Calculated properties

gaseous ZrMeCl⁻, doublet, anion of: chloro(methyl)zirconium; ωB97M-V//ωB97X-D3(BJ); E$_{el}$(quartet) − E$_{el}$(doublet) 0.39 eV
gaseous CoOCl, name: chlorooxocobalt; ωB97M-V//ωB97X-D3(BJ) (remark: a ground state's spin is unsure; spin-contaminated); positive-ion energy change on relaxing from the neutral's geometry -0.21 eV